Computed values

HSEsol gives neutral rhodium on the indium site in IrRhIn₂ in P4/mmm (32-atom simulation cell) a N(E) within ~0.4 eV of EF of 0.365 states/eV per atom.
TM gives substitutional chlorine on the carbon site in Cr₂₃C₆ in Fm3̄m (1 in every 6 substituted) a N(E) within ~0.4 eV of EF of 0.910 states/eV per atom.
HISS gives InAl₂N₂P in Cm a calculated widest DOS gap near the Fermi level EF of 1.494 eV and a calculated ε(lowest unoccupied) − ε(highest occupied) of 1.494 eV.
HSE06 gives the (10-10) surface of Sc2InN in P63/mmc (8.4 Å film) a work function Φ of 3.5 eV.
PBEsol gives a neutral tellurium vacancy in La₆BiSb₃Te₂ in P1̄ (relative to the pure elements, supercell of 36 atoms) a formation enthalpy of 4.2 eV.
DD-RSH-CAM gives P substituting for O in LiH2OCl in Pmma (1 in 8) a calculated ε(lowest unoccupied) − ε(highest occupied) of 5.006 eV, a total magnetic moment per cell of 1 μB and a largest local magnetic moment (spin contribution) of 0.125 μB.
r2SCAN predicts that Mg2ZrTiNi4Bi4 in I-4 has a reciprocal of the direction-averaged inverse hole effective mass of 0.388 m_0 and an E_mix (ref. MgZrNi₂Bi₂ and MgTiNi₂Bi₂, both I4̄2d) of 3.278 meV atom⁻¹.
PET-OMAD-S (machine-learned potential) predicts that YSc2InC in P4/mmm has a V/N of 20 Å3/atom.